formula	space group	theory	density of states at the Fermi energy [per eV per atom]
Ba2Au3In4Sb	P-4m2	r2SCAN meta-GGA	0.39
cubic ScTaRuIr	F-43m	r2SCAN meta-GGA	0.64
tetragonal CaPb	P4/mmm	r2SCAN meta-GGA	0.33
La2Ir4Ga3Sb	P-4m2	r2SCAN meta-GGA	0.43
Hf2Ru5B4	Pbam	r2SCAN meta-GGA	0.41
Co2Ni2Ga	R-3m	r2SCAN meta-GGA	0.55
tetragonal Ru2ZrAl	P4/mmm	r2SCAN meta-GGA	0.47
LaNiRhSnP	P4/nmm	r2SCAN meta-GGA	0.59
orthorhombic CeMn2B6	Immm	r2SCAN meta-GGA	0.35
hexagonal YbCuSb	P6_3/mmc	r2SCAN meta-GGA	0.25
tetragonal Mn2Co5GeB2	P4/mbm	r2SCAN meta-GGA	0.46
cubic LuNi4Sn	F-43m	r2SCAN meta-GGA	0.69
monoclinic Ca3Mg7Rh4	C2/m	r2SCAN meta-GGA	0.35
hexagonal EuHg2	P6/mmm	r2SCAN meta-GGA	0.71
Cu2GeTe3	P1	r²SCAN+rVV10	0.19
Ti2NiIr	Fmmm	r2SCAN meta-GGA	0.93
cubic PtGa	P2_13	r2SCAN meta-GGA	0.21
hexagonal Mg3Ir2PtIn3	P-62m	r2SCAN meta-GGA	0.42
rhombohedral Hf2BiAs	R3m	r2SCAN meta-GGA	0.072
Sr2Ag3AuGa4	P-4m2	r2SCAN meta-GGA	0.43
4Hc-tantalum diselenide	-	r²SCAN+rVV10	0.45
tetragonal Tb2Cu2In	P4/mbm	r2SCAN meta-GGA	0.73
monoclinic AuTa2S6	C2/m	r²SCAN+rVV10	0.24
tetragonal ZrTi2Pt9	P4/mmm	r2SCAN meta-GGA	0.17